DFT results

Br12 Cs3 Pb4 Tl1 (Pm, No. 6) was studied in r2SCAN meta-GGA (remark: doubtful: it includes the strain energy of another functional's geometry), where its excess enthalpy over a mechanical mixture of Pnma CsPbBr3 and Pnma TlPbBr3 equals 2.289 meV atom⁻¹.